First-principles data

## hydroxylated m-HfO2(-111) slab with 2.3 singly coordinated and 2.3 bridge-bonded OH groups per nm² of surface, Cl atom (bonded to Hf; accepting an H bond from O) of intact adsorbed HfCp2Cl2, surface coverage 0.76 nm⁻²
PBEsol ΔSCF on r2SCAN+rVV10 geometries results
remark: not checked against measurements
core-level Cl 2p3/2 binding-energy shift (relative to Cl bonded to Hf in gaseous HfCp2Cl2): -0.94 eV